Computed values

Formula & Symmetry & Case & Theory & Remark & Orbital MR (B ⊥ I, Bλ = 100 T nm, three-axis average) [%] & Orbital MR (B ⊥ I, Bλ = 1000 T nm, three-axis average) [%] & Orbital LMR at B × MFP = 100 T nm (mean of three axes) [%] & Orbital LMR at B × MFP = 1000 T nm (mean of three axes) [%] \\
\hline
cubic Hg-Tl compound Hg$_3$Tl & Pm-3m, cubic & at the r2SCAN equilibrium geometry & PBEsol + Boltzmann transport with a constant mean free path & not checked against measurements & 1.7 & 30 & 1.4 & 17 \\
orthorhombic TiIrSi (titanium iridium silicide) & Pnma, orthorhombic & r2SCAN-optimized geometry with lattice parameters b < a < c & r2SCAN + spin-orbit coupling + Boltzmann transport with a constant mean free path & not checked against measurements & 1.4 & 48 & 0.55 & 15 \\
orthorhombic V$_3$GeC & Cmcm, orthorhombic & r²SCAN meta-GGA geometry, axes labelled b, c, a from longest to shortest & r2SCAN + spin-orbit coupling + Boltzmann transport with a constant mean free path & not checked against measurements & 2.5 & 53 & 0.79 & 15 \\
S phase (Al$_2$CuMg) & - & r²SCAN meta-GGA geometry, axes labelled b, c, a from longest to shortest & r2SCAN + Boltzmann transport with a constant mean free path & not checked against measurements & 1.9 & 36 & 0.99 & 18 \\
Li5In4 & P-3m1 & r2SCAN structure & HSE06 + Boltzmann transport with a constant mean free path & not checked against measurements & 1.7 & 34 & 0.85 & 27 \\
ScCuSi & Pnma & r2SCAN structure, axes b < a < c & r2SCAN + Boltzmann transport with a constant mean free path & not checked against measurements & 2.6 & 59 & 0.76 & 10 \\
rutile TaO2 & P42/mnm & r2SCAN structure & r2SCAN + Boltzmann transport with a constant mean free path & not checked against measurements; the lattice has imaginary phonons at 295 K in one or more functionals & 0.19 & 12 & 0.15 & 7.7 \\
Ti2PbC & P63/mmc & r2SCAN structure & PBEsol + Boltzmann transport with a constant mean free path & not checked against measurements & 1.1 & 34 & 0.61 & 9.6 \\
β-WB & Cmcm & r2SCAN structure, axes c < a < b & r2SCAN + spin-orbit coupling + Boltzmann transport with a constant mean free path & not checked against measurements & 0.72 & 24 & 0.38 & 14 \\
LiAg2Ge & Fm-3m & r2SCAN structure & r2SCAN + spin-orbit coupling + Boltzmann transport with a constant mean free path & not checked against measurements & 0.44 & 20 & 0.40 & 16 \\
orthorhombic Y$_3$Cu$_4$Si$_4$ (yttrium copper silicide) & Immm, orthorhombic & r2SCAN-optimized geometry with lattice parameters a < b < c & LAK + Boltzmann transport with a constant mean free path & not checked against measurements & 1.3 & 36 & 0.48 & 9.7 \\
NiAs-type NiBi & P63/mmc & r2SCAN structure & HSE06 + Boltzmann transport with a constant mean free path & not checked against measurements & 0.91 & 28 & 0.48 & 13 \\
CsCl-type YTl & Pm-3m, cubic & at the r2SCAN equilibrium geometry & PBEsol + Boltzmann transport with a constant mean free path & not checked against measurements & 0.77 & 43 & 0.40 & 18 \\
orthorhombic MgNiGe (magnesium nickel germanide) & Pnma, orthorhombic & r2SCAN-optimized geometry with lattice parameters b < a < c & HSE06 + Boltzmann transport with a constant mean free path & not checked against measurements & 1.8 & 39 & 1.0 & 17 \\
Ni2ScAl & Fm-3m & r2SCAN structure & HSE06 + Boltzmann transport with a constant mean free path & not checked against measurements & 0.77 & 24 & 0.22 & 5.7 \\
orthorhombic CrB$_4$ (chromium boride) & Pnnm, orthorhombic & after r2SCAN structural relaxation, unit cell with c < a < b & r2SCAN + Boltzmann transport with a constant mean free path & not checked against measurements & 1.8 & 67 & 0.88 & 17 \\